Simulation summary

According to r²SCAN+rVV10, melt-quenched amorphous HfScSiON (29.8 at.% Hf, 7.9 at.% Sc, 2 at.% Si, 30.2 at.% O and 30.2 at.% N) (remark: a learned potential made the glass) has a constant-volume specific heat (harmonic approximation, 500 K) of 0.333 J g⁻¹ K⁻¹ and a constant-volume specific heat (harmonic approximation, 600 K) of 0.345 J g⁻¹ K⁻¹.

At the r²SCAN+rVV10 level, amorphous Al56Si23Ca21 oxide (remark: a learned potential made the glass) shows a constant-volume specific heat (harmonic approximation, 100 K) of 0.263 J g⁻¹ K⁻¹, a constant-volume specific heat (harmonic approximation, 150 K) of 0.425 J g⁻¹ K⁻¹, a constant-volume specific heat (harmonic approximation, 200 K) of 0.560 J g⁻¹ K⁻¹, a constant-volume specific heat (harmonic approximation, 250 K) of 0.670 J g⁻¹ K⁻¹, a constant-volume specific heat (harmonic approximation, 300 K) of 0.758 J g⁻¹ K⁻¹ and a constant-volume specific heat (harmonic approximation, 400 K) of 0.882 J g⁻¹ K⁻¹.

According to r²SCAN+rVV10, melt-quenched amorphous indium gallium tungsten oxide (In₀.₅Ga₀.₃₁W₀.₁₉O₁.₇₈₅) (remark: a learned potential made the glass) has a constant-volume specific heat (harmonic approximation, 100 K) of 0.169 J g⁻¹ K⁻¹, a constant-volume specific heat (harmonic approximation, 150 K) of 0.242 J g⁻¹ K⁻¹, a constant-volume specific heat (harmonic approximation, 200 K) of 0.297 J g⁻¹ K⁻¹, a constant-volume specific heat (harmonic approximation, 250 K) of 0.339 J g⁻¹ K⁻¹, a constant-volume specific heat (harmonic approximation, 300 K) of 0.369 J g⁻¹ K⁻¹ and a constant-volume specific heat (harmonic approximation, 400 K) of 0.410 J g⁻¹ K⁻¹.

At the r²SCAN+rVV10 level, amorphous Si15Ge12Se73 (remark: a learned potential made the glass) shows a constant-volume specific heat (harmonic approximation, 500 K) of 0.342 J g⁻¹ K⁻¹ and a constant-volume specific heat (harmonic approximation, 600 K) of 0.345 J g⁻¹ K⁻¹.

At the r²SCAN+rVV10 level, melt-quenched amorphous Se-Si-Sb-As (27 at.% Si, 8 at.% Sb and 7 at.% As, balance Se) (remark: a learned potential made the glass) shows a constant-volume specific heat (harmonic approximation, 100 K) of 0.216 J g⁻¹ K⁻¹, a constant-volume specific heat (harmonic approximation, 150 K) of 0.266 J g⁻¹ K⁻¹, a constant-volume specific heat (harmonic approximation, 200 K) of 0.297 J g⁻¹ K⁻¹, a constant-volume specific heat (harmonic approximation, 250 K) of 0.317 J g⁻¹ K⁻¹, a constant-volume specific heat (harmonic approximation, 300 K) of 0.329 J g⁻¹ K⁻¹ and a constant-volume specific heat (harmonic approximation, 400 K) of 0.343 J g⁻¹ K⁻¹.

According to r²SCAN+rVV10, amorphous Hf80Mg12Sr8 oxynitride with 6% N (remark: a learned potential made the glass) has a constant-volume specific heat (harmonic approximation, 100 K) of 0.124 J g⁻¹ K⁻¹, a constant-volume specific heat (harmonic approximation, 150 K) of 0.183 J g⁻¹ K⁻¹, a constant-volume specific heat (harmonic approximation, 200 K) of 0.230 J g⁻¹ K⁻¹, a constant-volume specific heat (harmonic approximation, 250 K) of 0.264 J g⁻¹ K⁻¹, a constant-volume specific heat (harmonic approximation, 300 K) of 0.290 J g⁻¹ K⁻¹ and a constant-volume specific heat (harmonic approximation, 400 K) of 0.322 J g⁻¹ K⁻¹.

At the r2SCAN level, a-Co₃FeB (remark: a learned potential made the glass) shows a constant-volume specific heat (harmonic approximation, 100 K) of 0.226 J g⁻¹ K⁻¹, a constant-volume specific heat (harmonic approximation, 150 K) of 0.323 J g⁻¹ K⁻¹, a constant-volume specific heat (harmonic approximation, 200 K) of 0.382 J g⁻¹ K⁻¹, a constant-volume specific heat (harmonic approximation, 250 K) of 0.418 J g⁻¹ K⁻¹, a constant-volume specific heat (harmonic approximation, 300 K) of 0.442 J g⁻¹ K⁻¹ and a constant-volume specific heat (harmonic approximation, 400 K) of 0.470 J g⁻¹ K⁻¹.

At the r²SCAN+rVV10 level, amorphous Si67B19Al8Ca6 oxide (remark: a learned potential made the glass) shows a constant-volume specific heat (harmonic approximation, 500 K) of 0.999 J g⁻¹ K⁻¹ and a constant-volume specific heat (harmonic approximation, 600 K) of 1.07 J g⁻¹ K⁻¹.

According to r2SCAN, a-Co-B-Ti (13 at.% B and 10 at.% Ti, balance Co) (remark: a learned potential made the glass) has a constant-volume specific heat (harmonic approximation, 500 K) of 0.461 J g⁻¹ K⁻¹ and a constant-volume specific heat (harmonic approximation, 600 K) of 0.468 J g⁻¹ K⁻¹.

According to r²SCAN+rVV10, melt-quenched amorphous Ta-Y-O (cation ratio Ta:Y = 78:22) (remark: a learned potential made the glass) has a constant-volume specific heat (harmonic approximation, 100 K) of 0.133 J g⁻¹ K⁻¹, a constant-volume specific heat (harmonic approximation, 150 K) of 0.197 J g⁻¹ K⁻¹, a constant-volume specific heat (harmonic approximation, 200 K) of 0.245 J g⁻¹ K⁻¹, a constant-volume specific heat (harmonic approximation, 250 K) of 0.282 J g⁻¹ K⁻¹, a constant-volume specific heat (harmonic approximation, 300 K) of 0.309 J g⁻¹ K⁻¹ and a constant-volume specific heat (harmonic approximation, 400 K) of 0.346 J g⁻¹ K⁻¹.

According to r²SCAN+rVV10, melt-quenched amorphous Se-Si (27 at.% Si, balance Se) (remark: a learned potential made the glass) has a constant-volume specific heat (harmonic approximation, 500 K) of 0.367 J g⁻¹ K⁻¹ and a constant-volume specific heat (harmonic approximation, 600 K) of 0.371 J g⁻¹ K⁻¹.

According to r2SCAN, a-Ti-Al-B (25 at.% Al and 6 at.% B, balance Ti) (remark: a learned potential made the glass; some cells are partly ordered) has a constant-volume specific heat (harmonic approximation, 100 K) of 0.292 J g⁻¹ K⁻¹, a constant-volume specific heat (harmonic approximation, 150 K) of 0.414 J g⁻¹ K⁻¹, a constant-volume specific heat (harmonic approximation, 200 K) of 0.483 J g⁻¹ K⁻¹, a constant-volume specific heat (harmonic approximation, 250 K) of 0.524 J g⁻¹ K⁻¹, a constant-volume specific heat (harmonic approximation, 300 K) of 0.548 J g⁻¹ K⁻¹ and a constant-volume specific heat (harmonic approximation, 400 K) of 0.576 J g⁻¹ K⁻¹.

At the r²SCAN+rVV10 level, amorphous Hf80Y11Ti9 oxide (remark: a learned potential made the glass) shows a constant-volume specific heat (harmonic approximation, 500 K) of 0.350 J g⁻¹ K⁻¹ and a constant-volume specific heat (harmonic approximation, 600 K) of 0.361 J g⁻¹ K⁻¹.

According to r²SCAN+rVV10, melt-quenched amorphous zirconium zinc hafnium tantalum oxide (Zr₀.₄₆Zn₀.₃Hf₀.₁₄Ta₀.₁O₁.₇₅) (remark: a learned potential made the glass) has a constant-volume specific heat (harmonic approximation, 100 K) of 0.168 J g⁻¹ K⁻¹, a constant-volume specific heat (harmonic approximation, 150 K) of 0.252 J g⁻¹ K⁻¹, a constant-volume specific heat (harmonic approximation, 200 K) of 0.316 J g⁻¹ K⁻¹, a constant-volume specific heat (harmonic approximation, 250 K) of 0.363 J g⁻¹ K⁻¹, a constant-volume specific heat (harmonic approximation, 300 K) of 0.398 J g⁻¹ K⁻¹ and a constant-volume specific heat (harmonic approximation, 400 K) of 0.441 J g⁻¹ K⁻¹.

At the r2SCAN level, a-Hf₃Fe (remark: a learned potential made the glass) shows a constant-volume specific heat (harmonic approximation, 100 K) of 0.130 J g⁻¹ K⁻¹, a constant-volume specific heat (harmonic approximation, 150 K) of 0.149 J g⁻¹ K⁻¹, a constant-volume specific heat (harmonic approximation, 200 K) of 0.157 J g⁻¹ K⁻¹, a constant-volume specific heat (harmonic approximation, 250 K) of 0.161 J g⁻¹ K⁻¹, a constant-volume specific heat (harmonic approximation, 300 K) of 0.163 J g⁻¹ K⁻¹ and a constant-volume specific heat (harmonic approximation, 400 K) of 0.165 J g⁻¹ K⁻¹.

According to r²SCAN+rVV10, melt-quenched amorphous boron silicon oxide (B₀.₅₅Si₀.₄₅O₁.₇₂₅) (remark: a learned potential made the glass; the cells have voids) has a constant-volume specific heat (harmonic approximation, 500 K) of 1.08 J g⁻¹ K⁻¹ and a constant-volume specific heat (harmonic approximation, 600 K) of 1.17 J g⁻¹ K⁻¹.